compound, system, method, result
"reconstructed clean m-HfO2(001) surface, subsequently with O exchanged for 2 F (8.5 per nm²)", "recoil ejection of F from the surface, one trajectory with 16.88 eV imparted along the outward normal to F lying 2.54 Å below the uppermost atom and held to the surface by 3 F-Hf bonds, 1.06 nm² surface cell at 0 K", r²SCAN molecular dynamics, restoring force on F at 4.15 fs 2.36 eV/Å; restoring force on F at 8.45 fs 6.20 eV/Å; restoring force on F at 12.41 fs 10.36 eV/Å; restoring force on F at 18.17 fs 6.46 eV/Å; restoring force on F at 26.01 fs 2.62 eV/Å; restoring force on F at 34.91 fs 1.91 eV/Å
"(100) surface of aluminum, initially bare, with 18.9 fluorine atoms added per square nanometer", "recoil ejection of F from the surface, outward normal impulse on the fluorine atom, bound to 1 surface aluminum atom and recessed 0.01 Å from the highest atom, recoil energy 9.075 eV, one trajectory in a 1.27 nm² cell at 0 K", r²SCAN molecular dynamics, restoring force on F at 5.75 fs 3.83 eV/Å; restoring force on F at 12.21 fs 3.75 eV/Å; restoring force on F at 18.4 fs 3.17 eV/Å; restoring force on F at 27.13 fs 2.11 eV/Å; restoring force on F at 37.36 fs 1.18 eV/Å; restoring force on F at 50.8 fs 0.47 eV/Å